Simulation summary

| Formula | Space group | System | Functional | Remark | Result |
|---|---|---|---|---|---|
| Ga3Te4 | Fd-3m | - | revPBE | doubtful: it includes the strain energy of another functional's geometry | formation energy -0.18 eV per atom |
| NiSi | Pmmn | (010) surface, 6.5 Å film | GGA-PBEsol | - | average nearest-neighbor distance 2.299 Å; z_max − z_min of the slab's atomic positions 4.876 Å; separation of the closest pair of atoms 2.266 Å |
| ScInGa2Se6 | P-3m1 | arsenic dopant on a selenium site (next to 3 Ga), site fraction 1/18 | r²SCAN | - | unit-cell parameter a 3.945 Å; ⟨d_NN⟩ (dopant site, 3-fold coordination) 2.429 Å; ΔV/V (per-atom volumes) 0.449 % |
| Hf2ZrS5Se | P3m1 | iodine dopant on a selenium site, site fraction 1/4 | r²SCAN+D3(BJ) | - | unit-cell parameter a 3.657 Å; length of lattice vector c 17.91 Å; ⟨d_NN⟩ (dopant site, 3-fold coordination) 2.926 Å; ΔV/V (per-atom volumes) 0.893 % |
| Ti2HfCN2 | Imm2 | lead dopant on a titanium site (site 2 of 2), site fraction 1/10 | GGA-PBE | doubtful: it includes the strain energy of another functional's geometry | ΔE_sub 8.31 eV |
| RuRhAl2 | P4/mmm | - | r²SCAN | - | unit-cell parameter a 4.205 Å; length of lattice vector c 2.984 Å |
| Zr2Rh2BiSb | R3m | selenium dopant on a bismuth site, site fraction 1/4 | r²SCAN | - | computed largest E_g near the Fermi energy 1.117 eV; computed HOMO-LUMO gap 0.000 eV |
| Pb2SSe | R-3m | - | LDA | - | computed HOMO-LUMO gap 0.147 eV |
| HfTiN2 (110) surface | P4/mmm | 8.8 Å thick layer | GGA-PBE | - | work function Φ 2.29 eV |
| CoNiB2 (100) surface | C2/m | 7.2 Å thick layer | GGA-PBEsol | - | density of states within about 0.2 eV of the Fermi energy 0.614 states/eV per atom |
| WMo | Cmmm | (010) surface, 8.9 Å film | GGA-PBEsol | - | average nearest-neighbor distance 2.662 Å; z_max − z_min of the slab's atomic positions 6.535 Å; separation of the closest pair of atoms 2.659 Å |
| CoNiSi4 | P4/nmm | indium dopant on a silicon site (next to 4 Co), site fraction 1/32 | GGA-PBEsol | - | density of states within about 0.4 eV of the Fermi energy 0.205 states/eV per atom |